Calculated properties

compound  symmetry  system  theory  remark  result
Sr3Ge2  P4/mbm  -  r2SCAN  -  mass density 4.20 g cm⁻³; ΔE vs. competing phases 90 meV atom⁻¹; energy of cohesion 3.22 eV atom⁻¹; total DOS at the Fermi energy 0.76 per eV per atom
Sn<sub>2</sub>Th<sub>3</sub>Ca<sub>4</sub>As<sub>8</sub>  R-3m  -  r2SCAN+rVV10  -  Wulff-averaged surface energy 0.58 J m-2; dominant facet family's share of the equilibrium crystal shape (ECS) area 57 %; flatness of the equilibrium crystal shape 2.26; elongation of the equilibrium crystal habit 1; equilibrium morphology sphericity 0.76; formation energy ΔE<sub>f</sub> for a 5 nm crystallite -1.158 eV atom⁻¹
AlZn<sub>3</sub>NaS<sub>5</sub>  P2<sub>1</sub>2<sub>1</sub>2<sub>1</sub>  -  r2SCAN+rVV10  -  cell volume per atom 20 A^3/atom
CoCu<sub>2</sub>Sr<sub>2</sub>O<sub>2</sub>S<sub>2</sub>  I4/mmm  -  r2SCAN  -  mass density 5.38 g cm⁻³; ΔE vs. competing phases 65 meV atom⁻¹; energy of cohesion 4.64 eV atom⁻¹
(010) Cd<sub>7</sub>Mg<sub>16</sub>Bi<sub>2</sub>Te<sub>23</sub> surface  P1  -  r2SCAN  may be polar  surface energy per unit area 0.3 J m-2
(041) OsErHoB<sub>6</sub> surface  Pbam  -  r2SCAN+rVV10  -  work function φ 4.0 eV
Ti2GaC MAX phase  P63/mmc  (20-21) surface  r2SCAN  -  surface energy per unit area 2.1 J m-2
InAuO<sub>2</sub>  R-3m  -  HSE06  -  calculated smallest direct gap 2.47 eV; calculated band gap with SOC 0.95 eV
orthorhombic PbSrO<sub>3</sub>  -  -  r2SCAN, under hydrostatic pressure  -  bulk modulus B under hydrostatic conditions 124 GPa
Be<sub>2</sub>TeS  Pna2<sub>1</sub>  -  r2SCAN+rVV10  -  rigidity modulus 54 GPa; E-modulus 131 GPa
olivine-type Ca<sub>2</sub>SiSe<sub>4</sub>  -  -  DD-RSH-CAM with spin-orbit coupling  -  calculated band-gap energy 4.2 eV
Cs2Li4Se2S  I4/mmm  -  HSE06  -  cell volume per atom 25 A^3/atom